| Crystal | Symmetry | Case | Method | Remark | Result |
|---|---|---|---|---|---|
| Pt(MeCp)(CH2)(CH3)2 adsorbed on Pt(111) | - | - | r²SCAN+rVV10//rev-vdW-DF2 | the same calculation in rev-vdW-DF2 missed its lab check | ΔE_f (vs. Pt(s), CH4(g), H2(g)) 7.70 eV |
| clean tungsten (110) surface | - | reaction IiPr → C9H15N2* + H* (by C-H scission; IiPr = 1,3-diisopropylimidazol-2-ylidene), 1.13 nm² cell, gas at 10 Pa | transition-state theory on rev-vdW-DF2//r²SCAN+rVV10 | this method missed its lab check on sticking probabilities | Arrhenius activation energy E_a with the adsorbed state as initial state, T = 250 °C 0.38 eV; log10 of the rate constant from the adsorbed state in s⁻¹ at 250 °C 8.9; log10(k_−1/s⁻¹) for the reverse step at 250 °C 4.7; log10 of the reaction probability at 250 °C 0.0 |
| amorphous HfO2 with 6.7 OH/nm² | - | SnCl4 adsorbed, 1.19 nm² cell | rev-vdW-DF2//r²SCAN+rVV10 | not checked against measurements; one patch of a glass that a learned potential made | adsorption energy for molecular (undissociated) adsorption, negative if favorable -1.75 eV |
| amorphous InGaZnO4 (cooled at 270 K/ps) | - | O atom (bonded to 1 In and 3 Zn; 3.54 Å from the defect) at interstitial H (charge +1; as a hydroxyl; nearest metals Zn at 2.5 Å, Zn at 2.5 Å, In at 2.7 Å, Ga at 3.0 Å and Ga at 3.0 Å) | HSE06 on r²SCAN geometries | such values missed their lab check; a learned potential made the glass | oxygen-17 quadrupolar coupling C_Q 2.04 MHz |
| aqueous cleavage of the Zn-O bond of Zn(OH)(H2O)2-OZn(OH)(H2O)2 (a cluster model of an oxide of In, Ga, Zn or Sn, such as IGZO or ITO) by two HF | - | 3 further explicit waters, etchant at 1 mol/L, its parts already together, a path on which the metal first binds the new group | ωB97M-V/SMD//B3LYP-D4 | this method missed its lab check; includes the metal's uptake of water; the metal may hold too few waters; forms with a further bridge, which can be much lower, were left out | E_elec(RC) rel. to isolated reactants -139.1 kJ mol⁻¹; ΔE_elec of TS1 (Zn-F formation) vs. separated reactants -135.0 kJ mol⁻¹; ΔE_elec(separated reactants → IM1, bond unbroken, new metal-bound group other than H2O) -149.6 kJ mol⁻¹; ΔE(TS2, H transfer) relative to separated reactants -118.5 kJ mol⁻¹; electronic energy of the second reaction intermediate referenced to the free reactants (before bond cleavage, metal bearing a new non-water ligand) -126.3 kJ mol⁻¹; electronic energy change from the separated reactants to transition state 3 (Zn-O bond dissociation) -123.0 kJ mol⁻¹ |
| [Ru(H2O)6]²⁺ + C2H3N3 ⇌ [Ru(C2H3N3)(H2O)5]²⁺ + H2O in water | - | ligand, in any protonation state: 1,2,4-triazole | ωB97M-V/SMD//B3LYP-D4 with 12 explicit outer waters plus a DLPNO-CCSD(T) correction found without them | the same calculation in ωB97M-V/SMD missed its lab check; the method's mean absolute error on like measurements is 2.3 log units; a structure keeps a stray imaginary mode | log K for binding at 25 °C 8.6 |
| Nb3Te4 | P6_3/m | r2SCAN structure | DFT-HSE06 | without dispersion, so weakly bound layers or chains may lie too far apart | areal ballistic conductance for transport normal to the (0001) plane 0.289 ×10¹⁵ S/m²; areal ballistic conductance for transport normal to the (10-10) plane 0.0377 ×10¹⁵ S/m²; areal ballistic conductance for transport normal to the (11-20) plane 0.0380 ×10¹⁵ S/m²; areal ballistic conductance for transport normal to the (10-11) plane 0.269 ×10¹⁵ S/m² |
| alpha-quartz germania | P3_121 | missing O atom (v_O), charge +1, spin 1/2, about C1 symmetry, nucleus: O with 2 Ge at 1.74 to 1.75 Å, 3.33 Å from the atom with the most spin | r²SCAN on HSE06 geometries | this charge is never the stable one | ¹⁷O nuclear quadrupole coupling e²Qq/h -7.25 MHz; N↑ − N↓ in the atom's Voronoi cell 0.013 electrons |